Simulation summary

formula; symmetry; method; result
Y2VB6; P6/mmm; r2SCAN; "absorption cross section per particle volume (C_abs/V) for a small sphere immersed in water, 400 to 700 nm 14 μm²/μm³; absorption cross section per particle volume (C_abs/V) for a small sphere immersed in water, 700 to 1350 nm 4.8 μm²/μm³"
InP3; R-3m; r2SCAN; "CIELAB lightness L* 73; CIELAB red-green coordinate a* 2; b* (CIELAB color) 4; C* (CIELAB color) 4"
PdLaCaSi2; C2/m; r2SCAN; elastic modulus c46 -1.8 GPa
SrIrAs2; Cmcm; r2SCAN; "electric field gradient V_zz at Sr -0.58 ×10²¹ V/m²; Sr-site field-gradient asymmetry parameter 0.76; Sr NQCC (absolute value) 4.27 MHz; highest zero-field quadrupole resonance frequency of the Sr nuclei 0.678 MHz"
CaAgAl3; I4mm; r2SCAN; resistivity × MFP, worst axis 15.7 ×10⁻¹⁶ Ω m²
SnAl4Au3Sr2; P-4m2; r2SCAN; bulk modulus K 77 GPa
PdFr2F5; P4/mmm; r2SCAN; magnetization M 0.00 μ_B/atom
VHfSe4; C2/m; r2SCAN+rVV10; "electric field gradient V_zz at Hf -10.6 ×10²¹ V/m²; Hf-site field-gradient asymmetry parameter 0.74; Hf NQCC (absolute value) 865 MHz; highest zero-field quadrupole resonance frequency of the Hf nuclei 175 MHz; electric field gradient V_zz at V -2.76 ×10²¹ V/m²; V-site field-gradient asymmetry parameter 0.83"
AlAuCe; Pnma; r2SCAN; magnetization M 0.40 μ_B/atom
MgCu2Se2; P21; r2SCAN shifted to the HSE06 gap; "zero-frequency electronic refractive index 2.51; ion-clamped dielectric constant 6.30; refractive index at 589 nm 2.74; long-wavelength Δn 0.216; Δn at 589 nm 0.324; optical absorption edge at 1 μm⁻¹ (direct transitions only) 1.31 eV"
CuB2S4O16; P-1; r2SCAN shifted to the HSE06 gap; "zero-frequency electronic refractive index 1.57; ion-clamped dielectric constant 2.47; refractive index at 589 nm 1.58; long-wavelength Δn 0.034; Δn at 589 nm 0.038; Abbe number (ν_d) 77"
Mo3Ir; Pm-3n; r2SCAN; N(E_F) with SOC 1.03 per eV per atom